DFT results

Compound, Symmetry, Case, Functional, "Lattice thermal conductivity along the most conductive direction at 600 K (BTE, r2SCAN) [W/m-K]", "Isotropic average of the lattice thermal conductivity tensor at 600 K without isotopic disorder (phonon Boltzmann equation, r2SCAN meta-GGA) [W/m-K]", "Four-phonon contribution to the total scattering rate of heat-carrying phonons at 600 K (BTE, r2SCAN) [%]", "Phonon mean free path at 50% cumulative lattice thermal conductivity at 600 K (BTE, r2SCAN) [nm]", Lattice thermal conductivity along the a axis at 600 K from the Boltzmann transport equation with r2SCAN [W/m-K], b-axis κl at T = 600 K obtained by solving the BTE with the r²SCAN functional [W/m-K]
monoclinic LaVO4, -, temperature: 600, r2SCAN meta-GGA, 1.62, 1.44, 16.0, 3.9, 1.32, 1.39
Be3SiP2Se2, P-4m2, "temperature: 600, grain: 20", r2SCAN meta-GGA, 35.15, 32.88, 12.5, 56.5, 35.15, 35.15
rhombohedral LaAlO3, "R-3c, no. 167", temperature: 600, r2SCAN meta-GGA, 6.04, 5.51, 16.0, 1.7, 5.24, 5.24